r2SCAN on r2SCAN+rVV10 geometries run on clean (-111) face of ZrO2 in the monoclinic phase, In atom (bonded to 3 C, and to O of the surface) of intact adsorbed InMe3, coverage 0.75 per nm² finished: ground-state q_Bader(In) = 1.34 e, atoms-in-molecules (AIM) charge on In with the core vacancy present and its charge counted = 1.71 e, screening electrons gained by the adsorbate with the core hole (Bader count, which overstates charge transfer) = 0.18
optB88-vdW//rev-vdW-DF2 run on Zr(C2H5)I3* → ZrI3* + C2H5* step on Al-terminated D0₂₃ ZrAl3(110) (remark: the same calculation in rev-vdW-DF2 missed its lab check) finished: Ea from the adsorbed reactant = 0.54 eV